Simulation summary

Zr₂NbNiSi₄ [Pm] by GGA-PBE -> density of electronic states g(E) within roughly 0.4 eV on either side of the Fermi level 0.469 states/eV per atom
ZnHgS₂ [Pmn2₁] by Stillinger-Weber (force field) -> B0 81 GPa
Mo₂TeSSe₂ [R3m], 2 + 2 superlattice by DFT-LDA -> formation energy -0.62 eV per atom
InGaO₂, atomically thin sheet, two layers, turned 180°, O over In by PBE+D3(BJ) (remark: doubtful) -> work function 7.01 eV